We ran transition-state theory on r2SCAN+rVV10 with PBEsol's prefactor on a single Rh adatom at an A-type step on Rh(111) with 50% Mg in the edge row, at every other site (remark: this method missed its lab check on barriers; the adatom is metastable, as it's lower once it enters or rearranges the surface; the program warned about an electronic state; the slab's magnetism may be an artefact; the added element's arrangement is assumed; the prefactor is assumed, and may be tenfold off) and found that its exchange-mediated step-descent rate per path, 25 °C is 1.7e+09 s⁻¹, its exchange-mediated step-descent rate per path, 100 °C is 7.2e+09 s⁻¹, its exchange-mediated step-descent rate per path, 250 °C is 3.7e+10 s⁻¹ and its exchange-mediated step-descent rate per path, 400 °C is 9.4e+10 s⁻¹. When a single Mo adatom at a close-packed step on Mo(110) is calculated with transition-state theory on RPBE with r2SCAN+rVV10's prefactor (remark: the same calculation in r2SCAN+rVV10 missed its lab check on barriers; the prefactor is assumed, and may be tenfold off), the exchange-mediated step-descent rate per path, 25 °C is 2.0 s⁻¹, the exchange-mediated step-descent rate per path, 100 °C is 520 s⁻¹, the exchange-mediated step-descent rate per path, 250 °C is 290000 s⁻¹ and the exchange-mediated step-descent rate per path, 400 °C is 9.6e+06 s⁻¹. When stepped Cu(100) with a single Cu adatom and a close-packed step having Zn at every second edge position is calculated with transition-state theory on PBEsol with r2SCAN+rVV10's prefactor (remark: the same calculation in r2SCAN+rVV10 missed its lab check on barriers; the added element's arrangement is assumed; the prefactor is assumed, and may be tenfold off), the exchange-mediated step-descent rate per path, 25 °C is 570000 s⁻¹, the exchange-mediated step-descent rate per path, 100 °C is 1.3e+07 s⁻¹, the exchange-mediated step-descent rate per path, 250 °C is 4.8e+08 s⁻¹ and the exchange-mediated step-descent rate per path, 400 °C is 3.5e+09 s⁻¹.